LuNbO₄ in P-4m2, keeping the ScNbO₄ lattice; LAK (remark: doubtful); mean electron mass 0.73 m_e
Ga₄SeTe₃ in P3m1, +0.75% isotropic strain within the (0001) plane; PBE+D3(BJ) (remark: doubtful: the gap is so narrow that the bands may be inverted); hole mass (harmonic mean over directions) 0.135 m_e